DFT results

r2SCAN meta-GGA run on Ti8PdAg3 [P4/mmm] finished: average Bader volume of Ti = 13.7 Å3, average Bader volume of Pd = 20.8 Å3, average Bader volume of Ag = 21.9 Å3
r2SCAN meta-GGA run on OsGe2 [C2/m] finished: Os 5d partial density of states at the Fermi level per eV per Os atom = 0.14, Ge 4s partial density of states at the Fermi level per eV per Ge atom = 0.012, Ge 4p partial density of states at the Fermi level per eV per Ge atom = 0.050
r2SCAN meta-GGA run on SrCa2Mg2 [P21/m] finished: shear modulus G = 9.8 GPa, modulus of elasticity = 25.6 GPa, Poisson's coefficient ν = 0.30, mass density = 2.00 g/cm³, inverse volume compressibility = 21.5 GPa, universal anisotropy index A^U = 4.2
r2SCAN meta-GGA run on La2Pt3AgZn4 [P-4m2] finished: electronic density of states at the Fermi level N(EF) = 0.53 per eV per atom